First-principles data

When the etch step *Ta + *OH + HBr(g) → *Ta-Br + H2O(g) (HBr turning OH into H2O) on amorphous Ta2O5 with a surface OH density of 4.7 nm⁻² (Ta site with six starting O neighbours at 1.86, 1.90, 1.93, 1.97, 2.16, 2.17 Å, cell area 1.27 nm²) is calculated with r2SCAN+rVV10 (remark: one patch of a glass that a learned potential made; the saddle covers only a later part of the step; the surface is metastable, as it has a lower form), the Ta-Br distance at the transition state (a bond that the reaction forms) is 3.35 Å, the O-H distance at the transition state (a bond that the reaction forms) is 0.99 Å, the bromine–hydrogen separation in the transition state for the bond that breaks is 2.15 Å and the oxygen–tantalum separation in the transition state for the bond that breaks is 2.26 Å.